We ran HISS on the (110) facet of monoclinic LaCN$_2$F (P2$_1$/m) (film thickness 6.3 Å) (remark: doubtful: the cells may differ in a second way, such as a distortion that only some of them made, so their differences needn't come from the stated change) and found that its computed VBM–CBM gap is 5.35 eV.